{"formula": "hydroxylated m-HfO₂(1̄11) with terminal and bridging OH coverages of 2.3 and 2.3 nm⁻²", "case": "N atom (in C8H24N4Ta; bonded to 2 C and Ta, and to Hf of the surface) of the adsorbed product of the step O-H* + Ta(NMe2)5 → O-Ta(NMe2)4* + HNMe2, at a coverage of 0.76/nm²", "xc": "HSE06 ΔSCF on r2SCAN+rVV10 geometries", "remark": "not checked against measurements; the product may have lower forms", "core-level N 1s binding-energy shift relative to N bonded to 2 C and Ta in gaseous Ta(NMe2)5, a mean over 5 such atoms [eV]": -0.05}
{"formula": "wurtzite AlN", "sg": "P63mc", "case": "O on N's site next to Y on Al's site, charge +1, atom: N with 3 Al at 1.87 to 1.88 Å and 1 Y at 2.19 Å, 2.2 Å from the defect", "xc": "r2SCAN ΔSCF", "remark": "such values missed their lab check", "N 1s core-level shift relative to the perfect crystal [eV]": 0.07, "N 1s BE shift due to initial-state effects, relative to the perfect lattice [eV]": 0.21, "final-state contribution to the N 1s core-level shift relative to the perfect crystal [eV]": -0.14}
{"formula": "(101) face of alpha-cristobalite SiO₂ carrying 4.9 hydroxyls per square nanometre as single silanols", "case": "N atom (in C6H18N3V; bonded to 2 C and V; one of 3 alike) of the adsorbed product of the step O-H* + V(NMe2)4 → O-V(NMe2)3* + HNMe2, at a coverage of 0.61/nm²", "xc": "PBEsol ΔSCF on r2SCAN+rVV10 geometries", "remark": "not checked against measurements; the product may have lower forms", "N 1s core-level shift with respect to N bound to 3 H atoms in gaseous NH₃ [eV]": -1.83}